Simulation summary

| formula | case | functional | remark | result |
|---|---|---|---|---|
| gaseous AsEt2 | name: diethylarsenic | G0W0@ωB97X-D3(BJ)//ωB97X-D3(BJ) | not checked against measurements | binding energy of occupied level 7 (counted from the highest, with levels of like energy grouped) 12.9 eV; binding energy of occupied level 8 (counted from the highest, with levels of like energy grouped) 13.5 eV; binding energy of occupied level 9 (counted from the highest, with levels of like energy grouped) 14.1 eV; binding energy of occupied level 10 (counted from the highest, with levels of like energy grouped) 14.9 eV; binding energy of occupied level 11 (counted from the highest, with levels of like energy grouped) 15.3 eV; binding energy of occupied level 12 (counted from the highest, with levels of like energy grouped) 15.6 eV |
| gaseous RhMe(CO)4 | name: tetracarbonyl(methyl)rhodium | G0W0@ωB97X-D3(BJ)//ωB97X-D3(BJ) | not checked against measurements | binding energy of occupied level 7 (counted from the highest, with levels of like energy grouped) 16.1 eV; binding energy of occupied level 8 (counted from the highest, with levels of like energy grouped) 16.6 eV; binding energy of occupied level 9 (counted from the highest, with levels of like energy grouped) 19.1 eV; binding energy of occupied level 10 (counted from the highest, with levels of like energy grouped) 19.6 eV; binding energy of occupied level 11 (counted from the highest, with levels of like energy grouped) 21.9 eV; binding energy of occupied level 12 (counted from the highest, with levels of like energy grouped) 35.2 eV |
| gaseous GeMe(OH) | name: hydroxo(methyl)germanium | G0W0@ωB97X-D3(BJ)//ωB97X-D3(BJ) | - | binding energy of occupied level 7 (counted from the highest, with levels of like energy grouped) 17.6 eV |
| gaseous Ir(PF3)2 | name: bis(trifluorophosphine)iridium | G0W0@ωB97X-D3(BJ)//ωB97X-D3(BJ) | not checked against measurements | binding energy of occupied level 7 (counted from the highest, with levels of like energy grouped) 10.5 eV; binding energy of occupied level 8 (counted from the highest, with levels of like energy grouped) 10.8 eV; binding energy of occupied level 9 (counted from the highest, with levels of like energy grouped) 13.8 eV; binding energy of occupied level 10 (counted from the highest, with levels of like energy grouped) 14.2 eV; binding energy of occupied level 11 (counted from the highest, with levels of like energy grouped) 14.2 eV; binding energy of occupied level 12 (counted from the highest, with levels of like energy grouped) 14.6 eV |
| gaseous CoCp(CO)2 | name: dicarbonyl(cyclopentadienyl)cobalt | G0W0@ωB97X-D3(BJ)//ωB97X-D3(BJ) | not checked against measurements | binding energy of occupied level 7 (counted from the highest, with levels of like energy grouped) 13.4 eV; binding energy of occupied level 8 (counted from the highest, with levels of like energy grouped) 13.5 eV; binding energy of occupied level 9 (counted from the highest, with levels of like energy grouped) 13.9 eV; binding energy of occupied level 10 (counted from the highest, with levels of like energy grouped) 14.4 eV; binding energy of occupied level 11 (counted from the highest, with levels of like energy grouped) 14.7 eV; binding energy of occupied level 12 (counted from the highest, with levels of like energy grouped) 15.5 eV |
| gaseous GeClBr2 | name: dibromochlorogermyl radical | G0W0@ωB97X-D3(BJ)//ωB97X-D3(BJ) | not checked against measurements | binding energy of occupied level 7 (counted from the highest, with levels of like energy grouped) 12.2 eV; binding energy of occupied level 8 (counted from the highest, with levels of like energy grouped) 12.7 eV; binding energy of occupied level 9 (counted from the highest, with levels of like energy grouped) 13.0 eV; binding energy of occupied level 10 (counted from the highest, with levels of like energy grouped) 13.4 eV; binding energy of occupied level 11 (counted from the highest, with levels of like energy grouped) 13.6 eV; binding energy of occupied level 12 (counted from the highest, with levels of like energy grouped) 13.7 eV |
| gaseous La(SH)3 | name: tris(sulfanyl)lanthanum | G0W0@ωB97X-D3(BJ)//ωB97X-D3(BJ) | not checked against measurements | binding energy of occupied level 7 (counted from the highest, with levels of like energy grouped) 21.6 eV; binding energy of occupied level 8 (counted from the highest, with levels of like energy grouped) 26.6 eV; binding energy of occupied level 9 (counted from the highest, with levels of like energy grouped) 26.7 eV |
| gaseous SnI3 | name: tin triiodide | G0W0@ωB97X-D3(BJ)//ωB97X-D3(BJ) | not checked against measurements | binding energy of occupied level 7 (counted from the highest, with levels of like energy grouped) 11.6 eV; binding energy of occupied level 8 (counted from the highest, with levels of like energy grouped) 11.9 eV; binding energy of occupied level 9 (counted from the highest, with levels of like energy grouped) 15.2 eV; binding energy of occupied level 10 (counted from the highest, with levels of like energy grouped) 15.7 eV; binding energy of occupied level 11 (counted from the highest, with levels of like energy grouped) 21.1 eV; binding energy of occupied level 12 (counted from the highest, with levels of like energy grouped) 21.8 eV |